Calculated properties

monoclinic Ga₅Al₂Sb₇ (Cm), indium replacing gallium (In_Ga) (site 5 of 5), 1 in 15 | HISS+SOC | calculated widest gap in the density of states around E_F: 1.006 eV | calculated E_LUMO − E_HOMO: 1.006 eV
tetragonal ZrNi₅Si (P4/mmm), iron replacing nickel (Fe_Ni) (12-fold site), 1 in 20 | DFT-HSE06 | substitutional energy: 1.8 eV
tetragonal MgSc₆SnN₈ (P-42m), silicon replacing nitrogen (Si_N) (next to 1 Mg and 3 Sc), 1 in 16 | r2SCAN+D3(BJ)-ATM | calculated widest gap in the density of states around E_F: 0.465 eV | calculated E_LUMO − E_HOMO: 0.405 eV
tetragonal SrCaPb₄Sn₂Te₈ (I4/mmm) | DFT-r2SCAN | CBM effective mass: 0.15 m_e